{"formula": "dissociation of adsorbed Rh(hfac)(CO)2 into adsorbed Rh(hfac)(CO) and adsorbed CO on Rh(111) carrying 15.9 preadsorbed Zn atoms per nm²", "case": "1.57 nm² cell, hfac: hexafluoroacetylacetonate", "xc": "harmonic transition-state theory on optB88-vdW//rev-vdW-DF2", "remark": "the same calculation in rev-vdW-DF2 missed its lab check on clean surfaces' barriers; the barrier may be too high, as the path starts above the reactants' lowest state; may be too fast, as any rise to the separated fragments isn't counted", "log10 of the rate constant of the forward reaction in s⁻¹ at 200 °C": 4.9, "log10 of the rate constant of the forward reaction in s⁻¹ at 300 °C": 6.6, "log10 of the rate constant of the forward reaction in s⁻¹ at 400 °C": 7.7, "log10 of the reactive sticking probability at 300 °C": -1.8}
{"formula": "the reaction MoH2(cyclo[CCHCHCHCH])(Cp)* → MoH2(Cp)* + cyclo[CCHCHCHCH]* on Mo/Si-terminated tetragonal MoSi2(110)", "xc": "harmonic transition-state theory on rev-vdW-DF2", "remark": "this method missed its lab check on barriers; an adsorbate's ring lies on the surface, and has nearly left its metal", "log10 of the rate constant of the forward reaction in s⁻¹ at 200 °C": -4.2, "log10 of the rate constant of the forward reaction in s⁻¹ at 300 °C": -1.1, "log10 of the rate constant of the forward reaction in s⁻¹ at 400 °C": 1.1}
{"formula": "elementary step CH3CH2CH3* + * → CH3CH2CH2* + H* on Ni2Al3(10-11) with Al termination", "xc": "harmonic transition-state theory on r2SCAN+rVV10//rev-vdW-DF2", "remark": "the same calculation in rev-vdW-DF2 missed its lab check on barriers", "log10 of the rate constant of the forward reaction in s⁻¹ at 200 °C": 1.0, "log10 of the rate constant of the forward reaction in s⁻¹ at 300 °C": 2.9, "log10 of the rate constant of the forward reaction in s⁻¹ at 400 °C": 4.2, "log10 k_b (s⁻¹ per site, unit coverages) at 300 °C": -1.4, "log10 of the reactive sticking probability at 300 °C": -9.4}
{"formula": "reaction AlH(CH3)2* → AlH(CH3)* + CH3* on Al/Ni-terminated NiAl(110) precovered with 2.4 dmap per nm²", "case": "1.64 nm² cell, dmap: 1-dimethylamino-2-propoxide", "xc": "harmonic transition-state theory on RPBE//rev-vdW-DF2", "remark": "the layer rearranges into a higher form than its reference, and a lower one may exist; an adsorbed state may be short-lived; the layer has a lower arrangement that the search missed", "log10 of the rate constant of the forward reaction in s⁻¹ at 200 °C": 10.7, "log10 of the rate constant of the forward reaction in s⁻¹ at 300 °C": 11.1, "log10 of the rate constant of the forward reaction in s⁻¹ at 400 °C": 11.3}